- CaLaCo₄ [F4̄3m, #216], neutral Ca-on-La antisite, 24-atom cell, chemical potentials of the pure elements: MACE-MPA-0 (machine-learned potential) E_form 0.4 eV
- SiGe₅N₈ [Pm, #6], neutral vacant Ge site (site 3 of 5), 28 atoms per supercell: LDA net spin magnetic moment per cell 3.948 μ_B, largest single-site spin moment (m_max) 0.568 μ_B
- La₂PdPtGa₄Al₈ [I4/mmm, #139]: r2SCAN theoretical density 5.904 g/cm3, mean nearest-neighbor separation 2.612 Å, avg. distance from Pd to its 8 NNs 2.553 Å, avg. distance from Pt to its 8 NNs 2.553 Å
- PdAuSnBi [P3m1, #156], neutral Pd-on-Au antisite, 36 atoms per supercell: r2SCAN average outward relaxation of the first-neighbor shell around the defect -0.053 Å, largest displacement of a host atom 0.084 Å
- CaAgGa₄ [C2/m, #12], (110) surface, t_film = 10.2 Å: r2SCAN+D3(BJ)-ATM (remark: doubtful: the cells may differ in a second way, such as a distortion that only some of them made, so their differences needn't come from the stated change) surface energy 0.9 J/m2
- RaPdO3 [P63mc], neutral O vacancy, 30-atom cell: HSE06 computed largest energy gap near the Fermi level 1.573 eV, computed energy gap between occupied and unoccupied states 1.573 eV
- Ag₃Cd₂BiO₆ [C2/m, #12], (010) surface, t_film = 5.1 Å: PBEsol electron affinity 5.0 eV
- CaRh₂Al₂ [P4/mbm, #127], (100) surface, t_film = 7.4 Å: BEEF-vdW electronic density of states near the Fermi level (within about 0.2 eV) 0.490 states/eV per atom
- Mg2CdTeO6 [R3], neutral Te vacancy, 40-atom cell, from the pure elements: HSE06 (remark: doubtful: it includes the strain energy of another functional's geometry) E_form 12.5 eV
- Ti₃Nb₃Al₁₀ [Cmmm, #65], neutral vacant Ti site (next to 8 Al and 4 Ti), 32-atom cell, chemical potentials of the pure elements: LDA (remark: doubtful: it includes the strain energy of another functional's geometry) E_form 2.0 eV
- D03 Fe3Ga [Fm-3m], Ge substituting for Ga, 1 in 8: PBEsol substitution energy E_sub -0.2 eV
- PdNi₃Ga₃Al [R3, #146]: MS1 electronic density of states near the Fermi level (within about 0.4 eV) 0.356 states/eV per atom
- PtSeTe [C2/m, #12], (010) surface, t_film = 8.0 Å: r2SCAN (remark: doubtful: it includes the strain energy of another functional's geometry) surface energy 0.9 J/m2
- Cd₂Sn₂AsSb₃ [C2, #5], Cd-site Bi, 1 of 8 replaced: r2SCAN cell length a 14.24 Å, unit-cell edge length b 6.553 Å, unit cell dimension c 6.498 Å, ⟨d⟩ from the doped site to its 4 NNs 3.005 Å, change in average atomic volume 2.303 %
- Pd₃In₇ [Im3̄m, #229], Pd-site Bi, 1 of 12 replaced: r2SCAN electronic density of states near the Fermi level (within about 0.4 eV) 0.277 states/eV per atom
- Zr₃PdNi₃As₄ [Pm, #6], neutral Pd-on-Ni antisite (11-fold site), 33 atoms per supercell: HISS electronic density of states near the Fermi level (within about 0.4 eV) 0.163 states/eV per atom